Crystal  System  Method  Remark  Bond length N-H [Å]  Bond length N-Si [Å]  Bond length N-Si (to the adsorbate) [Å]
amorphous Si3N4 with 4.3 NH2 and 4.3 NH per nm²  surface N atom (bonded to 2 H and Si, and to Si of the adsorbate; 0.8 Å below the adsorbate-free surface's top heavy atom) beside intact adsorbed SiHCl3, coverage 0.86 per nm²  r²SCAN+rVV10  one small patch, and a learned potential made the glass; the surface is metastable, as it has a lower form  1.02  1.84  2.06